Simulation summary

| formula | symmetry | system | functional | remark | result |
|---|---|---|---|---|---|
| MgCdZn4O6 | P3 | Ga substituting for Zn (site 1 of 2), 1 in 12 | optB88-vdW | doubtful: it includes the strain energy of another functional's geometry | substitution energy E_sub -0.4 eV |
| CaCo4As2 | P4_2/mnm, No. 136 | - | r2SCAN | - | E_form -0.4 eV/atom |
| ScZrRuGa | P4mm, No. 99 | - | PBEsol | - | volume per atom 17 Å^3/atom |
| Sc3IrGa3 | C2/m | neutral Sc vacancy (9-fold site), 42-atom cell | mBEEF | - | average DOS within approximately ±0.4 eV of the Fermi level 0.659 states/eV per atom |
| PtGaGe | F-43m, No. 216 | neutral germanium-on-gallium antisite defect (Ge_Ga), 24-atom cell, chemical potentials of the pure elements | HSE06 | doubtful: it includes the strain energy of another functional's geometry | defect formation energy 0.4 eV |
| Co2Ni2Cu(10-10) slab | P-3m1, No. 164 | 8.5 Å thick | EAM (force field) | - | γ_surf 2.2 J/m^2 |
| Sc5Ni2Sn | Fmmm, No. 69 | cobalt incorporated on the nickel sublattice (Co_Ni), 1 of 8 replaced | BLYP | - | average DOS within approximately ±0.4 eV of the Fermi level 1.179 states/eV per atom |
| TiNb2Ru3(10-10) slab | P-3m1, No. 164 | 15.2 Å thick | vdW-DF3-opt2 | doubtful: the cells may differ in a second way, such as a distortion that only some of them made, so their differences needn't come from the stated change | average DOS within approximately ±0.2 eV of the Fermi level 0.766 states/eV per atom |
| Pb2CuO2F2 | Fmmm, No. 69 | - | HSE06 | - | theoretical bandgap 0.0 eV |
| CsRb3Mg4P4 | I4mm, No. 107 | - | LDA | doubtful: it includes the strain energy of another functional's geometry | formation energy referenced to the P4/nmm phases of CsMgP and RbMgP 3.056 meV/atom |
| Co3GaAlIn2 | C2/m, No. 12 | - | SevenNet-l3i5 (machine-learned potential) | - | E_form -0.2 eV/atom |
| La2YScO6 | R3, No. 146 | - | r2SCAN | - | incompressibility 131 GPa |